crystal  system  method  remark  ⁶⁷Zn quadrupolar coupling constant C_Q [MHz]
amorphous InGaZnO₄ quenched at 270 K/ps  Zn atom (bonded to 4 O; to 5 O without the defect; 2.36 Å from the defect) at an O vacancy (charge +2; the missing O was bonded to 2 In and 2 Zn; nearest metals In at 2.4 Å, Zn at 2.4 Å, In at 2.4 Å, Zn at 2.5 Å and Zn at 3.2 Å)  LAK on r2SCAN geometries  such values missed their lab check; a learned potential made the glass  20.6
amorphous mixed oxide of indium, gallium and zinc in the atomic proportions 1:1:2  Zn atom (bonded to 4 O; 3.49 Å from the defect) at an O vacancy holding two H (charge +2; as one H on metal and a hydroxyl; the missing O was bonded to 2 In and 2 Zn; nearest metals In at 2.0 Å, Zn at 2.5 Å, In at 2.8 Å, Zn at 3.1 Å and Zn at 3.5 Å)  HSE06 on r2SCAN geometries  such values missed their lab check; a learned potential made the glass  30.2